Calculated properties

an adlayer of NH on Rh(111), 1.01 nm² cell; r²SCAN+rVV10//rev-vdW-DF2 (remark: the slab's lower magnetic state isn't used); E_f per adsorbate at 1.0 nm⁻² (average, referenced to NH3(g) and H2(g)): -0.28 eV; E_f per adsorbate at 4.0 nm⁻² (average, referenced to NH3(g) and H2(g)): -0.18 eV; E_f per adsorbate at 6.0 nm⁻² (average, referenced to NH3(g) and H2(g)): -0.08 eV; E_f per adsorbate at 7.9 nm⁻² (average, referenced to NH3(g) and H2(g)): 0.05 eV; E_f per adsorbate at 9.9 nm⁻² (average, referenced to NH3(g) and H2(g)): 0.25 eV; E_f per adsorbate at 13.9 nm⁻² (average, referenced to NH3(g) and H2(g)): 0.63 eV
layer of OH adsorbed on the silicon-terminated (210) face of TiSi (indexed with b < c < a), slab cell with a surface area of 0.97 nm²; RPBE//rev-vdW-DF2 (remark: not checked against measurements; the surface itself rearranges); E_f per adsorbate at 16.4 nm⁻² (average, referenced to H2O(g) and H2(g)): -0.39 eV
SiH adsorbed on Co(0001), slab cell with a surface area of 0.85 nm²; optB88-vdW//rev-vdW-DF2 (remark: not checked against measurements); E_f per adsorbate at 1.2 nm⁻² (average, referenced to SiH4(g) and H2(g)): -0.88 eV; E_f per adsorbate at 9.4 nm⁻² (average, referenced to SiH4(g) and H2(g)): -1.12 eV; E_f per adsorbate at 11.8 nm⁻² (average, referenced to SiH4(g) and H2(g)): -0.92 eV; E_f per adsorbate at 14.1 nm⁻² (average, referenced to SiH4(g) and H2(g)): -0.77 eV; E_f per adsorbate at 15.3 nm⁻² (average, referenced to SiH4(g) and H2(g)): -0.67 eV; E_f per adsorbate at 18.8 nm⁻² (average, referenced to SiH4(g) and H2(g)): 0.01 eV
overlayer of CHC on the N-terminated (10-11) surface of ε-TaN, slab cell with a surface area of 1.12 nm²; optB88-vdW//rev-vdW-DF2 (remark: not checked against measurements); E_f per adsorbate at 0.9 nm⁻² (average, referenced to CH4(g) and H2(g)): 1.85 eV; E_f per adsorbate at 2.7 nm⁻² (average, referenced to CH4(g) and H2(g)): 1.93 eV; E_f per adsorbate at 3.6 nm⁻² (average, referenced to CH4(g) and H2(g)): 1.92 eV; E_f per adsorbate at 4.5 nm⁻² (average, referenced to CH4(g) and H2(g)): 2.35 eV; E_f per adsorbate at 5.4 nm⁻² (average, referenced to CH4(g) and H2(g)): 2.63 eV; E_f per adsorbate at 6.3 nm⁻² (average, referenced to CH4(g) and H2(g)): 2.88 eV
Al(CH3) adlayer on the Al/Co-terminated CoAl(110) surface, slab cell with a surface area of 0.91 nm²; optB88-vdW//rev-vdW-DF2 (remark: not checked against measurements; the program warned about an electronic state); average formation energy per adsorbate at a coverage of 5.5 nm⁻², relative to bulk Al and gas-phase CH4 and H2: -1.08 eV
CH2CHCH2-covered Ni-terminated δ-Ni2Si(100), indexed with b < a < c, slab cell with a surface area of 1.05 nm²; RPBE//rev-vdW-DF2 (remark: not checked against measurements); E_f per adsorbate at 6.7 nm⁻² (average, referenced to CH4(g) and H2(g)): 4.24 eV
Al(CH3) adsorbed on Ru(0001), slab cell with a surface area of 1.02 nm²; RPBE//rev-vdW-DF2 (remark: not checked against measurements; lies above a mixture of thinner and denser layers in rev-vdW-DF2); average formation energy per adsorbate at a coverage of 2.9 nm⁻², relative to bulk Al and gas-phase CH4 and H2: -0.73 eV; average formation energy per adsorbate at a coverage of 3.9 nm⁻², relative to bulk Al and gas-phase CH4 and H2: -0.77 eV
layer of atomic bromine adsorbed on the silicon-terminated (10-11) face of hexagonal MoSi2, slab cell with a surface area of 1.07 nm²; rev-vdW-DF2 (remark: not checked against measurements; the surface itself rearranges; may be far too high, as forms that rebuild the surface were set aside); average formation energy per adsorbed species at 11.2 per square nanometre, relative to Br2 in the gas phase: -1.11 eV
SiH adlayer on the Si-terminated C54 TiSi2(111) surface, slab cell with a surface area of 1.36 nm²; optB88-vdW//rev-vdW-DF2 (remark: not checked against measurements; the surface itself rearranges; lies above a mixture of thinner and denser layers in rev-vdW-DF2); E_f per adsorbate at 2.2 nm⁻² (average, referenced to SiH4(g) and H2(g)): -0.19 eV
an adlayer of atomic Cl on Mo(321), 1.11 nm² cell; RPBE//rev-vdW-DF2; average formation energy per adsorbed species at 0.9 per square nanometre, relative to Cl2 in the gas phase: -2.98 eV; average formation energy per adsorbed species at 3.6 per square nanometre, relative to Cl2 in the gas phase: -2.84 eV; average formation energy per adsorbed species at 5.4 per square nanometre, relative to Cl2 in the gas phase: -2.65 eV; average formation energy per adsorbed species at 7.2 per square nanometre, relative to Cl2 in the gas phase: -2.51 eV; average formation energy per adsorbed species at 9.0 per square nanometre, relative to Cl2 in the gas phase: -2.28 eV; average formation energy per adsorbed species at 10.8 per square nanometre, relative to Cl2 in the gas phase: -2.10 eV
layer of adsorbed C5H5 on the Co/Si-terminated CoSi(100) slab, slab cell with a surface area of 1.17 nm²; rev-vdW-DF2 (remark: not checked against measurements); E_f per adsorbate at 0.9 nm⁻² (average, referenced to CH4(g) and H2(g)): 4.79 eV; E_f per adsorbate at 1.7 nm⁻² (average, referenced to CH4(g) and H2(g)): 4.81 eV; E_f per adsorbate at 2.6 nm⁻² (average, referenced to CH4(g) and H2(g)): 4.93 eV; E_f per adsorbate at 3.4 nm⁻² (average, referenced to CH4(g) and H2(g)): 5.09 eV; E_f per adsorbate at 4.3 nm⁻² (average, referenced to CH4(g) and H2(g)): 5.43 eV; E_f per adsorbate at 5.1 nm⁻² (average, referenced to CH4(g) and H2(g)): 5.91 eV
an adlayer of Cp on Mo/N-terminated β-Mo2N(001), 1.08 nm² cell; optB88-vdW//rev-vdW-DF2 (remark: not checked against measurements); E_f per adsorbate at 0.9 nm⁻² (average, referenced to CH4(g) and H2(g)): 3.91 eV; E_f per adsorbate at 1.9 nm⁻² (average, referenced to CH4(g) and H2(g)): 3.90 eV; E_f per adsorbate at 2.8 nm⁻² (average, referenced to CH4(g) and H2(g)): 4.10 eV; E_f per adsorbate at 3.7 nm⁻² (average, referenced to CH4(g) and H2(g)): 4.28 eV; E_f per adsorbate at 4.6 nm⁻² (average, referenced to CH4(g) and H2(g)): 4.81 eV
OH/PtSi(011), Si-terminated (axes b < a < c), slab cell with a surface area of 1.58 nm²; optB88-vdW//rev-vdW-DF2 (remark: not checked against measurements; the surface itself rearranges; may be far too high, as forms that rebuild the surface were set aside); E_f per adsorbate at 6.3 nm⁻² (average, referenced to H2O(g) and H2(g)): -1.37 eV; E_f per adsorbate at 11.4 nm⁻² (average, referenced to H2O(g) and H2(g)): -1.04 eV
an adlayer of atomic I on Al-terminated θ-CuAl2(001), 1.46 nm² cell; optB88-vdW//rev-vdW-DF2 (remark: not checked against measurements; the surface itself rearranges); average formation energy per adsorbed species at 7.5 per square nanometre, relative to I2 in the gas phase: -1.46 eV; average formation energy per adsorbed species at 8.2 per square nanometre, relative to I2 in the gas phase: -1.39 eV
an adlayer of CH3CH(CH3)O on Al-terminated γ-TiAl(110), 1.37 nm² cell; r²SCAN+rVV10//rev-vdW-DF2 (remark: not checked against measurements; the surface itself rearranges; at best metastable in rev-vdW-DF2; may be far too high, as forms that rebuild the surface were set aside; the slab's lower magnetic state isn't used); mean formation energy per adsorbate at 8.8 per nm², referenced to CH4(g), H2O(g) and H2(g): 3.22 eV
layer of atomically adsorbed O on the (010) facet of ScSi terminated by scandium and silicon (indexed with c < a < b), slab cell with a surface area of 1.16 nm²; r²SCAN+rVV10//rev-vdW-DF2 (remark: not checked against measurements; the surface itself rearranges); average formation energy per adsorbed species at 13.8 per square nanometre, relative to O2 in the gas phase: -4.45 eV
adlayer of SiCl on the Si termination of NiSi2(111), slab cell with a surface area of 1.15 nm²; RPBE//rev-vdW-DF2 (remark: not checked against measurements; lies above a mixture of thinner and denser layers in rev-vdW-DF2); mean formation energy per adsorbate at 1.7 per nm², referenced to SiH4(g), HCl(g) and H2(g): -0.72 eV; mean formation energy per adsorbate at 6.1 per nm², referenced to SiH4(g), HCl(g) and H2(g): -0.58 eV; mean formation energy per adsorbate at 9.5 per nm², referenced to SiH4(g), HCl(g) and H2(g): -0.25 eV
P adatoms on the Si-terminated (011) surface of MnP-type RhSi (axes b < a < c), slab cell with a surface area of 1.58 nm²; optB88-vdW//rev-vdW-DF2 (remark: not checked against measurements; at best metastable in rev-vdW-DF2); E_f per adsorbate at 16.4 nm⁻² (average, referenced to PH3(g) and H2(g)): -0.38 eV
adlayer of N(CH3)2 on the Al termination of Al3Ta(110), slab cell with a surface area of 1.4 nm²; RPBE//rev-vdW-DF2 (remark: not checked against measurements; the surface itself rearranges; at best metastable in rev-vdW-DF2; a forced packing, past saturation; may be far too high, as forms that rebuild the surface were set aside); mean formation energy per adsorbate at 7.2 per nm², referenced to CH4(g), NH3(g) and H2(g): 3.60 eV
C adatom layer on RhAl(110) terminated by both Al and Rh atoms, slab cell with a surface area of 1.01 nm²; RPBE//rev-vdW-DF2 (remark: not checked against measurements); E_f per adsorbate at 1.0 nm⁻² (average, referenced to CH4(g) and H2(g)): 3.30 eV; E_f per adsorbate at 4.0 nm⁻² (average, referenced to CH4(g) and H2(g)): 3.34 eV; E_f per adsorbate at 5.9 nm⁻² (average, referenced to CH4(g) and H2(g)): 3.56 eV
OH adsorbed on Ni(111), slab cell with a surface area of 0.85 nm²; rev-vdW-DF2 (remark: not checked against measurements; at best metastable in rev-vdW-DF2); E_f per adsorbate at 14.2 nm⁻² (average, referenced to H2O(g) and H2(g)): 0.11 eV; E_f per adsorbate at 15.3 nm⁻² (average, referenced to H2O(g) and H2(g)): 0.23 eV
SiF adsorbed on Ir(211), slab cell with a surface area of 1.09 nm²; optB88-vdW//rev-vdW-DF2; mean formation energy per adsorbate at 11.0 per nm², referenced to HF(g), SiH4(g) and H2(g): -2.86 eV
layer of SiH adsorbed on the nickel/silicon-terminated (010) face of NiSi (indexed with b < a < c), slab cell with a surface area of 1.16 nm²; optB88-vdW//rev-vdW-DF2 (remark: not checked against measurements); E_f per adsorbate at 0.9 nm⁻² (average, referenced to SiH4(g) and H2(g)): -0.73 eV; E_f per adsorbate at 6.9 nm⁻² (average, referenced to SiH4(g) and H2(g)): -0.86 eV; E_f per adsorbate at 13.9 nm⁻² (average, referenced to SiH4(g) and H2(g)): -0.35 eV
Br adatom layer on Al3Sc(111) terminated by both Al and Sc atoms, slab cell with a surface area of 1.16 nm²; r²SCAN+rVV10//rev-vdW-DF2 (remark: not checked against measurements; lies above a mixture of thinner and denser layers in rev-vdW-DF2); average formation energy per adsorbed species at 8.6 per square nanometre, relative to Br2 in the gas phase: -2.11 eV
adlayer of NH on the Si termination of CoSi2(111), slab cell with a surface area of 1.12 nm²; RPBE//rev-vdW-DF2 (remark: not checked against measurements; the surface itself rearranges; lies above a mixture of thinner and denser layers in rev-vdW-DF2); E_f per adsorbate at 5.4 nm⁻² (average, referenced to NH3(g) and H2(g)): 0.45 eV; E_f per adsorbate at 8.1 nm⁻² (average, referenced to NH3(g) and H2(g)): 0.43 eV; E_f per adsorbate at 14.3 nm⁻² (average, referenced to NH3(g) and H2(g)): 0.67 eV
an adlayer of OH on Si-terminated NbSi2(10-12), 1.53 nm² cell; optB88-vdW//rev-vdW-DF2 (remark: not checked against measurements; the surface itself rearranges); E_f per adsorbate at 7.8 nm⁻² (average, referenced to H2O(g) and H2(g)): -1.17 eV; E_f per adsorbate at 9.8 nm⁻² (average, referenced to H2O(g) and H2(g)): -1.18 eV; E_f per adsorbate at 11.7 nm⁻² (average, referenced to H2O(g) and H2(g)): -1.15 eV; E_f per adsorbate at 13.7 nm⁻² (average, referenced to H2O(g) and H2(g)): -1.14 eV
N(CH3)2 adlayer on the Al/Ni-terminated NiAl(110) surface, slab cell with a surface area of 0.94 nm²; rev-vdW-DF2 (remark: not checked against measurements); mean formation energy per adsorbate at 1.1 per nm², referenced to CH4(g), NH3(g) and H2(g): 1.47 eV; mean formation energy per adsorbate at 2.1 per nm², referenced to CH4(g), NH3(g) and H2(g): 1.51 eV; mean formation energy per adsorbate at 3.2 per nm², referenced to CH4(g), NH3(g) and H2(g): 1.53 eV; mean formation energy per adsorbate at 4.3 per nm², referenced to CH4(g), NH3(g) and H2(g): 1.57 eV; mean formation energy per adsorbate at 5.3 per nm², referenced to CH4(g), NH3(g) and H2(g): 1.73 eV
OH adsorbed on W(110), slab cell with a surface area of 1.14 nm²; optB88-vdW//rev-vdW-DF2; E_f per adsorbate at 0.9 nm⁻² (average, referenced to H2O(g) and H2(g)): -1.34 eV; E_f per adsorbate at 3.5 nm⁻² (average, referenced to H2O(g) and H2(g)): -1.35 eV; E_f per adsorbate at 5.3 nm⁻² (average, referenced to H2O(g) and H2(g)): -1.36 eV; E_f per adsorbate at 7.0 nm⁻² (average, referenced to H2O(g) and H2(g)): -1.36 eV; E_f per adsorbate at 8.8 nm⁻² (average, referenced to H2O(g) and H2(g)): -1.34 eV; E_f per adsorbate at 10.5 nm⁻² (average, referenced to H2O(g) and H2(g)): -1.33 eV
C/Mo5Si3(110) adlayer system with atomic C on the Si termination, slab cell with a surface area of 1.01 nm²; optB88-vdW//rev-vdW-DF2 (remark: not checked against measurements; lies above a mixture of thinner and denser layers in rev-vdW-DF2); E_f per adsorbate at 4.0 nm⁻² (average, referenced to CH4(g) and H2(g)): 2.31 eV
P/Mo3Si(110) adlayer system with atomic P on the Si termination, slab cell with a surface area of 1.35 nm²; optB88-vdW//rev-vdW-DF2 (remark: not checked against measurements); E_f per adsorbate at 13.3 nm⁻² (average, referenced to PH3(g) and H2(g)): -0.54 eV; E_f per adsorbate at 14.8 nm⁻² (average, referenced to PH3(g) and H2(g)): -0.43 eV
adlayer of CH3O on the Si termination of TaSi2(10-12), slab cell with a surface area of 1.53 nm²; rev-vdW-DF2 (remark: not checked against measurements); mean formation energy per adsorbate at 0.7 per nm², referenced to CH4(g), H2O(g) and H2(g): -0.21 eV; mean formation energy per adsorbate at 2.6 per nm², referenced to CH4(g), H2O(g) and H2(g): -0.10 eV; mean formation energy per adsorbate at 3.9 per nm², referenced to CH4(g), H2O(g) and H2(g): -0.07 eV; mean formation energy per adsorbate at 5.2 per nm², referenced to CH4(g), H2O(g) and H2(g): -0.05 eV; mean formation energy per adsorbate at 6.5 per nm², referenced to CH4(g), H2O(g) and H2(g): 0.00 eV
layer of Zr adatoms on Si-terminated ZrSi2(021) (lattice parameters c < a < b), slab cell with a surface area of 0.92 nm²; rev-vdW-DF2 (remark: not checked against measurements; lies above a mixture of thinner and denser layers in rev-vdW-DF2); E_f per adsorbate at 3.3 nm⁻² (average, referenced to bulk Zr): -0.15 eV; E_f per adsorbate at 5.5 nm⁻² (average, referenced to bulk Zr): -0.07 eV; E_f per adsorbate at 6.6 nm⁻² (average, referenced to bulk Zr): -0.11 eV; E_f per adsorbate at 8.7 nm⁻² (average, referenced to bulk Zr): -0.19 eV; E_f per adsorbate at 10.9 nm⁻² (average, referenced to bulk Zr): -0.14 eV